Simulation summary

1. Mo2VS3Se3 (#156): optB88-vdW DOS within ~0.2 eV of EF 0.183 states/eV per atom, spin polarization near the Fermi level -50.29 %, largest local spin magnetic moment μ_spin 0.840 μ_B